{"formula": "orthorhombic ordered SnSe0.75Te0.25", "sg": "Cmmm, No. 65", "case": "-1.2% (010) biaxial strain", "xc": "r²SCAN", "largest Se–ligand distance in the first coordination shell [angstrom]": 3.060, "strain perpendicular to the (010) plane [%]": 0.164}